Relaxed structures from a DFT study of (CH3)2NNH2 adsorbed on Ru(0001) precovered with 1.9 (Cp) per nm²

They can include metastable forms and reference structures, such as a clean host or a free molecule. Learned potentials proposed many of the starting structures, and made any amorphous part.

A slab (C17H23N2Ru100), relaxed in rev-vdW-DF2 with the first 50 atoms held:
142
Lattice="13.5531 0 0 -6.7765 11.7373 0 0 0 22.5" pbc="T T F"
Ru 0 1.565 6
Ru 2.711 1.565 6
Ru 5.421 1.565 6
Ru 8.132 1.565 6
Ru 10.842 1.565 6
Ru -1.355 3.912 6
Ru 1.355 3.912 6
Ru 4.066 3.912 6
Ru 6.777 3.912 6
Ru 9.487 3.912 6
Ru -2.711 6.26 6
Ru 0 6.26 6
Ru 2.711 6.26 6
Ru 5.421 6.26 6
Ru 8.132 6.26 6
Ru -4.066 8.607 6
Ru -1.355 8.607 6
Ru 1.355 8.607 6
Ru 4.066 8.607 6
Ru 6.776 8.607 6
Ru -5.421 10.955 6
Ru -2.711 10.955 6
Ru 0 10.955 6
Ru 2.711 10.955 6
Ru 5.421 10.955 6
Ru 1.355 0.782 8.138
Ru 4.066 0.782 8.138
Ru 6.777 0.782 8.138
Ru 9.487 0.782 8.138
Ru 12.198 0.782 8.138
Ru 0 3.13 8.138
Ru 2.711 3.13 8.138
Ru 5.421 3.13 8.138
Ru 8.132 3.13 8.138
Ru 10.843 3.13 8.138
Ru -1.355 5.477 8.138
Ru 1.355 5.477 8.138
Ru 4.066 5.477 8.138
Ru 6.777 5.477 8.138
Ru 9.487 5.477 8.138
Ru -2.711 7.825 8.138
Ru 0 7.825 8.138
Ru 2.711 7.825 8.138
Ru 5.421 7.825 8.138
Ru 8.132 7.825 8.138
Ru -4.066 10.172 8.138
Ru -1.355 10.172 8.138
Ru 1.355 10.172 8.138
Ru 4.066 10.172 8.138
Ru 6.777 10.172 8.138
Ru 2.71 10.952 10.241
Ru 0.006 1.561 10.261
Ru 2.708 1.56 10.273
Ru 5.417 1.568 10.284
Ru 8.122 1.565 10.264
Ru 10.838 1.571 10.277
Ru -1.364 3.922 10.277
Ru 1.351 3.908 10.263
Ru 4.069 3.914 10.296
Ru 6.771 3.915 10.263
Ru 9.479 3.919 10.289
Ru -2.716 6.26 10.263
Ru 0.001 6.267 10.259
Ru 2.715 6.254 10.276
Ru 5.414 6.252 10.269
Ru 8.123 6.262 10.261
Ru -4.061 8.601 10.275
Ru -1.347 8.609 10.273
Ru 1.357 8.609 10.304
Ru 4.058 8.602 10.273
Ru 6.781 8.608 10.287
Ru -5.414 10.954 10.264
Ru -2.713 10.958 10.257
Ru 0.004 10.957 10.277
Ru 5.425 10.957 10.276
Ru 4.055 0.777 12.328
Ru 9.468 0.783 12.344
Ru 2.745 3.116 12.314
Ru 5.407 3.137 12.341
Ru 10.804 3.127 12.315
Ru 8.105 3.154 12.327
Ru 1.326 5.466 12.3
Ru 6.768 5.455 12.329
Ru 0.013 7.809 12.329
Ru 8.094 7.83 12.329
Ru 5.464 7.852 12.305
Ru 4.094 10.147 12.318
Ru 6.792 10.135 12.321
Ru -4.049 10.181 12.323
Ru -1.39 10.201 12.32
Ru 1.371 0.768 12.438
Ru 6.745 0.794 12.434
Ru 12.195 0.766 12.353
Ru 0.031 3.128 12.363
Ru -1.361 5.468 12.387
Ru 4.06 5.475 12.399
Ru 9.466 5.473 12.429
Ru 2.719 7.781 12.383
Ru -2.712 7.85 12.358
Ru 1.345 10.159 12.396
C -1.09 2.071 14.42
C 2.217 10.945 14.444
C 0.468 0.322 14.536
C 12.581 0.628 14.481
C 9.026 0.673 14.459
C 7.617 1.108 14.514
C 1.2 1.554 14.548
C 0.236 2.673 14.478
C 10.175 5.294 14.547
C -1.911 5.496 14.498
C 9.547 6.585 14.524
C -1.695 6.933 14.459
N 3.254 7.4 14.502
C -2.968 7.621 14.497
C 0.848 10.484 14.505
C -0.01 11.69 14.536
N 3.719 6.006 14.637
H 4.086 8.009 14.588
H 11.556 2.607 14.717
H 1.708 5.375 14.661
H -0.752 7.403 14.757
H 3.072 10.347 14.778
H 7.319 2.084 14.903
H 8.533 6.778 14.879
H -3.104 8.605 14.946
H -5.921 11.114 14.919
H 9.794 1.206 15.026
H 2.2 1.657 14.97
H 0.411 3.599 15.028
H 9.714 4.417 15.004
H -1.229 4.84 15.042
H 5.714 6.555 15.032
H 0.551 9.552 14.99
H -1.015 11.685 14.958
H 5.061 11.726 14.959
H 2.905 4.176 15.247
C 2.63 5.238 15.26
H 2.597 7.623 15.269
H 5.26 4.903 15.522
C 4.921 5.947 15.495
H 2.458 5.58 16.301
H 4.691 6.306 16.517

A slab (C17H23N2Ru100), relaxed in rev-vdW-DF2 with the first 50 atoms held:
142
Lattice="13.5531 0 0 -6.7765 11.7373 0 0 0 22.5" pbc="T T F"
Ru 0 1.565 6
Ru 2.711 1.565 6
Ru 5.421 1.565 6
Ru 8.132 1.565 6
Ru 10.842 1.565 6
Ru -1.355 3.912 6
Ru 1.355 3.912 6
Ru 4.066 3.912 6
Ru 6.777 3.912 6
Ru 9.487 3.912 6
Ru -2.711 6.26 6
Ru 0 6.26 6
Ru 2.711 6.26 6
Ru 5.421 6.26 6
Ru 8.132 6.26 6
Ru -4.066 8.607 6
Ru -1.355 8.607 6
Ru 1.355 8.607 6
Ru 4.066 8.607 6
Ru 6.776 8.607 6
Ru -5.421 10.955 6
Ru -2.711 10.955 6
Ru 0 10.955 6
Ru 2.711 10.955 6
Ru 5.421 10.955 6
Ru 1.355 0.782 8.138
Ru 4.066 0.782 8.138
Ru 6.777 0.782 8.138
Ru 9.487 0.782 8.138
Ru 12.198 0.782 8.138
Ru 0 3.13 8.138
Ru 2.711 3.13 8.138
Ru 5.421 3.13 8.138
Ru 8.132 3.13 8.138
Ru 10.843 3.13 8.138
Ru -1.355 5.477 8.138
Ru 1.355 5.477 8.138
Ru 4.066 5.477 8.138
Ru 6.777 5.477 8.138
Ru 9.487 5.477 8.138
Ru -2.711 7.825 8.138
Ru 0 7.825 8.138
Ru 2.711 7.825 8.138
Ru 5.421 7.825 8.138
Ru 8.132 7.825 8.138
Ru -4.066 10.172 8.138
Ru -1.355 10.172 8.138
Ru 1.355 10.172 8.138
Ru 4.066 10.172 8.138
Ru 6.777 10.172 8.138
Ru -2.711 10.956 10.246
Ru 0.004 1.561 10.282
Ru 2.719 1.563 10.271
Ru 5.418 1.563 10.287
Ru 8.13 1.567 10.28
Ru 10.842 1.567 10.26
Ru -1.355 3.917 10.271
Ru 1.354 3.915 10.267
Ru 4.068 3.908 10.282
Ru 6.767 3.918 10.267
Ru 9.485 3.923 10.269
Ru -2.708 6.255 10.259
Ru 0.003 6.258 10.258
Ru 2.71 6.257 10.274
Ru 5.412 6.257 10.276
Ru 8.126 6.262 10.268
Ru -4.065 8.602 10.261
Ru -1.36 8.599 10.279
Ru 1.362 8.611 10.297
Ru 4.057 8.609 10.284
Ru 6.773 8.609 10.277
Ru -5.422 10.959 10.257
Ru 0.005 10.956 10.277
Ru 2.71 10.954 10.269
Ru 5.414 10.953 10.265
Ru 6.778 0.798 12.323
Ru 12.183 0.793 12.343
Ru 2.696 3.137 12.311
Ru 5.456 3.14 12.331
Ru 10.849 3.124 12.307
Ru 0.011 3.154 12.317
Ru 8.087 3.15 12.318
Ru 1.322 5.445 12.309
Ru 6.763 5.47 12.332
Ru -2.692 7.828 12.349
Ru 0.023 7.83 12.319
Ru 5.483 7.831 12.304
Ru 8.081 7.832 12.326
Ru 6.781 10.138 12.314
Ru -4.072 10.178 12.336
Ru -1.32 10.173 12.321
Ru 1.324 10.17 12.332
Ru 1.356 0.808 12.415
Ru 4.092 0.793 12.422
Ru 9.452 0.812 12.405
Ru 4.056 5.468 12.396
Ru 9.475 5.459 12.37
Ru 2.711 7.78 12.39
Ru -1.344 5.47 12.456
Ru 4.059 10.166 12.459
C -3.784 6.854 14.434
C -4.06 10.639 14.445
C 9.396 0.211 14.515
C 11.743 0.601 14.455
C 3.506 1.14 14.529
C 2.026 1.174 14.52
C 10.411 1.229 14.456
C 9.927 5.414 14.499
C -1.482 6.406 14.541
N 3.222 7.333 14.499
C -2.477 7.492 14.474
C 3.305 10.641 14.535
C 4.724 10.881 14.518
C -2.866 11.497 14.482
C -5.215 11.55 14.47
C -2.173 5.148 14.553
N 3.74 5.956 14.634
H 4.018 7.973 14.644
H 1.764 5.197 14.719
H 8.843 7.364 14.719
H 10.245 2.253 14.802
H -1.895 11.145 14.839
H 5.455 10.186 14.934
H -6.185 11.233 14.851
H 8.409 0.362 14.953
H 12.558 1.056 15.026
H 4.118 1.925 14.975
H 1.452 1.989 14.964
H -1.755 4.237 14.984
H 9.196 4.771 14.994
H -0.487 6.557 14.96
H 5.717 6.601 14.984
H -2.307 8.448 14.975
H -4.095 9.703 15.012
H 2.832 9.783 15.014
H 2.518 7.509 15.235
H 3.036 4.109 15.327
C 2.701 5.154 15.303
H 5.356 4.935 15.49
C 4.963 5.96 15.467
H 2.534 5.523 16.336
H 4.735 6.313 16.491

A slab (C17H23N2Ru100), relaxed in rev-vdW-DF2 with the first 50 atoms held:
142
Lattice="13.5531 0 0 -6.7765 11.7373 0 0 0 22.5" pbc="T T F"
Ru 0 1.565 6
Ru 2.711 1.565 6
Ru 5.421 1.565 6
Ru 8.132 1.565 6
Ru 10.842 1.565 6
Ru -1.355 3.912 6
Ru 1.355 3.912 6
Ru 4.066 3.912 6
Ru 6.777 3.912 6
Ru 9.487 3.912 6
Ru -2.711 6.26 6
Ru 0 6.26 6
Ru 2.711 6.26 6
Ru 5.421 6.26 6
Ru 8.132 6.26 6
Ru -4.066 8.607 6
Ru -1.355 8.607 6
Ru 1.355 8.607 6
Ru 4.066 8.607 6
Ru 6.776 8.607 6
Ru -5.421 10.955 6
Ru -2.711 10.955 6
Ru 0 10.955 6
Ru 2.711 10.955 6
Ru 5.421 10.955 6
Ru 1.355 0.782 8.138
Ru 4.066 0.782 8.138
Ru 6.777 0.782 8.138
Ru 9.487 0.782 8.138
Ru 12.198 0.782 8.138
Ru 0 3.13 8.138
Ru 2.711 3.13 8.138
Ru 5.421 3.13 8.138
Ru 8.132 3.13 8.138
Ru 10.843 3.13 8.138
Ru -1.355 5.477 8.138
Ru 1.355 5.477 8.138
Ru 4.066 5.477 8.138
Ru 6.777 5.477 8.138
Ru 9.487 5.477 8.138
Ru -2.711 7.825 8.138
Ru 0 7.825 8.138
Ru 2.711 7.825 8.138
Ru 5.421 7.825 8.138
Ru 8.132 7.825 8.138
Ru -4.066 10.172 8.138
Ru -1.355 10.172 8.138
Ru 1.355 10.172 8.138
Ru 4.066 10.172 8.138
Ru 6.777 10.172 8.138
Ru 2.708 6.261 10.244
Ru 0.003 1.565 10.261
Ru 2.708 1.567 10.278
Ru 5.414 1.568 10.26
Ru 8.129 1.569 10.259
Ru 10.847 1.568 10.255
Ru -1.351 3.913 10.29
Ru 1.362 3.911 10.284
Ru 4.059 3.91 10.283
Ru 6.774 3.91 10.29
Ru 9.488 3.907 10.282
Ru -2.712 6.265 10.274
Ru 0.004 6.261 10.269
Ru 5.421 6.254 10.269
Ru 8.132 6.258 10.263
Ru -4.075 8.615 10.269
Ru -1.351 8.61 10.263
Ru 1.357 8.602 10.271
Ru 4.073 8.604 10.277
Ru 6.774 8.612 10.267
Ru 2.712 10.95 10.29
Ru -5.424 10.957 10.282
Ru -2.717 10.955 10.276
Ru -0.005 10.951 10.278
Ru 5.42 10.958 10.263
Ru 1.334 0.789 12.332
Ru 4.087 0.792 12.333
Ru 6.751 0.797 12.318
Ru 9.486 0.786 12.347
Ru 12.229 0.795 12.318
Ru 0.007 3.148 12.326
Ru 5.422 3.147 12.325
Ru -1.318 5.459 12.314
Ru 1.372 5.486 12.326
Ru 4.043 5.484 12.322
Ru 6.744 5.455 12.322
Ru 9.486 5.481 12.322
Ru 2.714 7.802 12.325
Ru -4.075 10.22 12.318
Ru 1.388 10.162 12.318
Ru 4.052 10.174 12.318
Ru 2.712 3.126 12.415
Ru 8.111 3.147 12.428
Ru 10.87 3.143 12.417
Ru -2.698 7.807 12.361
Ru 0.021 7.817 12.433
Ru 5.403 7.809 12.393
Ru 8.133 7.83 12.357
Ru -1.34 10.188 12.376
Ru 6.778 10.184 12.439
C -2.359 9.211 14.443
C 9.485 1.255 14.471
C 10.67 2.123 14.485
C 8.322 2.154 14.495
C 8.774 3.522 14.523
C 10.255 3.503 14.519
C 6.47 7.428 14.475
C -0.778 7.477 14.54
C -2.225 7.762 14.481
C 7.746 8.148 14.468
C 5.382 8.367 14.528
C -0.066 8.721 14.547
C 7.4 9.585 14.526
C 5.969 9.72 14.545
C -1.044 9.823 14.501
H 3.814 0.867 14.628
H 1.298 1.095 14.684
N 2.765 3.347 14.654
H 11.644 1.777 14.838
H 3.635 3.879 14.8
H 1.995 4.008 14.831
H 6.378 6.385 14.791
H -3.268 9.734 14.751
H 7.345 1.834 14.864
H -0.376 6.546 14.941
H 0.943 8.842 14.943
H -5.483 10.336 14.947
H 9.474 0.31 15.022
H 8.201 4.33 14.98
H 10.854 4.293 14.976
H -2.948 7.125 14.995
H 8.594 7.758 15.039
H 4.405 8.141 14.955
H 5.446 10.581 14.963
H -0.864 10.777 15.001
C 3.832 1.443 15.598
H 4.776 2.005 15.641
C 1.434 1.648 15.653
N 2.704 2.341 15.708
H 0.604 2.365 15.743
H 3.792 0.725 16.43
H 1.389 0.932 16.486

A slab (C17H23N2Ru100), relaxed in rev-vdW-DF2 with the first 50 atoms held:
142
Lattice="13.5531 0 0 -6.7765 11.7373 0 0 0 22.5" pbc="T T F"
Ru 0 1.565 6
Ru 2.711 1.565 6
Ru 5.421 1.565 6
Ru 8.132 1.565 6
Ru 10.842 1.565 6
Ru -1.355 3.912 6
Ru 1.355 3.912 6
Ru 4.066 3.912 6
Ru 6.777 3.912 6
Ru 9.487 3.912 6
Ru -2.711 6.26 6
Ru 0 6.26 6
Ru 2.711 6.26 6
Ru 5.421 6.26 6
Ru 8.132 6.26 6
Ru -4.066 8.607 6
Ru -1.355 8.607 6
Ru 1.355 8.607 6
Ru 4.066 8.607 6
Ru 6.776 8.607 6
Ru -5.421 10.955 6
Ru -2.711 10.955 6
Ru 0 10.955 6
Ru 2.711 10.955 6
Ru 5.421 10.955 6
Ru 1.355 0.782 8.138
Ru 4.066 0.782 8.138
Ru 6.777 0.782 8.138
Ru 9.487 0.782 8.138
Ru 12.198 0.782 8.138
Ru 0 3.13 8.138
Ru 2.711 3.13 8.138
Ru 5.421 3.13 8.138
Ru 8.132 3.13 8.138
Ru 10.843 3.13 8.138
Ru -1.355 5.477 8.138
Ru 1.355 5.477 8.138
Ru 4.066 5.477 8.138
Ru 6.777 5.477 8.138
Ru 9.487 5.477 8.138
Ru -2.711 7.825 8.138
Ru 0 7.825 8.138
Ru 2.711 7.825 8.138
Ru 5.421 7.825 8.138
Ru 8.132 7.825 8.138
Ru -4.066 10.172 8.138
Ru -1.355 10.172 8.138
Ru 1.355 10.172 8.138
Ru 4.066 10.172 8.138
Ru 6.777 10.172 8.138
Ru 2.71 10.955 10.241
Ru 0.009 1.564 10.259
Ru 2.708 1.564 10.275
Ru 5.42 1.569 10.281
Ru 8.123 1.565 10.259
Ru 10.842 1.573 10.269
Ru -1.363 3.916 10.271
Ru 1.355 3.905 10.267
Ru 4.069 3.913 10.296
Ru 6.771 3.91 10.266
Ru 9.481 3.912 10.293
Ru -2.718 6.265 10.276
Ru -0.005 6.266 10.27
Ru 2.715 6.252 10.271
Ru 5.418 6.254 10.269
Ru 8.128 6.258 10.254
Ru -4.065 8.604 10.261
Ru -1.352 8.609 10.282
Ru 1.357 8.608 10.295
Ru 4.056 8.603 10.275
Ru 6.778 8.61 10.272
Ru -5.412 10.954 10.264
Ru -2.713 10.956 10.266
Ru 0.005 10.955 10.276
Ru 5.423 10.96 10.281
Ru 4.056 0.779 12.327
Ru 9.47 0.786 12.34
Ru 2.751 3.115 12.319
Ru 5.412 3.14 12.342
Ru 8.119 3.137 12.326
Ru 10.817 3.135 12.322
Ru 6.765 5.447 12.324
Ru -1.331 5.485 12.324
Ru 1.31 5.479 12.303
Ru 0.008 7.794 12.321
Ru 5.451 7.858 12.298
Ru 4.094 10.147 12.318
Ru 6.778 10.15 12.312
Ru -4.04 10.191 12.322
Ru -1.37 10.19 12.317
Ru 1.367 0.773 12.444
Ru 6.745 0.789 12.43
Ru 12.195 0.769 12.355
Ru 0.023 3.139 12.368
Ru 4.066 5.476 12.401
Ru 9.49 5.46 12.419
Ru -2.676 7.836 12.429
Ru 2.721 7.776 12.381
Ru 8.129 7.821 12.361
Ru 1.354 10.153 12.407
C 9.037 0.587 14.449
C -1.131 2.052 14.43
C 0.472 0.342 14.539
C 12.576 0.614 14.485
C 7.649 1.084 14.499
C 0.178 2.689 14.485
C 10.1 5.835 14.522
C 8.71 6.213 14.492
C -2.659 7.083 14.534
N 3.21 7.392 14.496
C 8.599 7.676 14.478
C -3.574 8.189 14.511
C 0.773 10.464 14.512
C 2.161 10.856 14.459
C -0.033 11.706 14.528
C 1.17 1.595 14.55
N 3.725 6.014 14.634
H 4.009 8.033 14.63
H 11.501 2.57 14.721
H 1.739 5.305 14.694
H 7.907 5.559 14.838
H 2.983 10.232 14.821
H 7.397 2.075 14.883
H -3.328 9.188 14.879
H -5.895 11.153 14.943
H 5.743 0.013 14.959
H 9.817 1.09 15.027
H 2.169 1.722 14.97
H 0.314 3.625 15.031
H 10.454 4.913 14.986
H 5.693 6.657 15.008
H -1.657 7.134 14.961
H 7.8 8.187 15.023
H 0.419 9.537 14.968
H 5.07 11.688 14.952
H 2.503 7.573 15.228
H 2.992 4.155 15.258
C 2.675 5.206 15.276
H 5.323 4.982 15.502
C 4.937 6.011 15.479
H 2.509 5.542 16.32
H 4.703 6.358 16.504
